First-principles data

compound, system, theory, result
baddeleyite-type HfO₂, "complex formed by carbon on the oxygen site and lanthanum on the hafnium site (CO–LaHf), charge 0, spin 1/2, on the O site with 4 Hf at a mean 2.20 Å, about C1 symmetry, nucleus: La with 6 O at 2.24 to 2.45 Å and 1 C at 2.56 Å, part of the defect, 2.56 Å from the atom with the most spin", HSE06, net unpaired spin inside the atomic Voronoi polyhedron 0.027 electrons; PAW-sphere s spin population of the atom 0.001 electrons; Np↑ − Np↓ in the atom's PAW sphere 0.006 electrons; atomic d spin population ρd (PAW sphere) 0.011 electrons; f-orbital spin population in the atom's PAW sphere 0.004 electrons
4H-SiC, "complex formed by chlorine on the carbon site and an interstitial fluorine atom (Cl_C–Fᵢ), 4H polytype, charge -1, spin 1/2, on the hexagonal site of C, about C1 symmetry, nucleus: Cl with 3 Si at 2.03 to 2.53 Å and 1 F at 2.20 Å, part of the defect, 2.53 Å from the atom with the most spin", r2SCAN on HSE06 geometries, net unpaired spin inside the atomic Voronoi polyhedron 0.023 electrons